Computed values

The reaction O-[C3H9Si]* + Hf(NMe2)4 → O-Hf(NMe2)3* + [C3H9Si]NMe2 (Hf(NMe2)4 = tetrakis(dimethylamido)hafnium) at a full inhibitor layer of (dimethylamino)trimethylsilane (bound by SiMe3(NMe2) + H* → SiC3H9* + C2H7N; 3.1 per nm²), less one molecule per cell, on hydroxylated monoclinic HfO2(-111), with 2.3 terminal OH and 2.3 bridging OH per nm² (1.31 nm² cell) was studied in rev-vdW-DF2//r2SCAN+rVV10 (remark: not checked against measurements; the reference layer relaxed to a lower form), where its reaction energy from the separated reactants to the adsorbed products equals 0.34 eV and its ΔEr for non-interacting reactants going to non-interacting products equals -1.41 eV.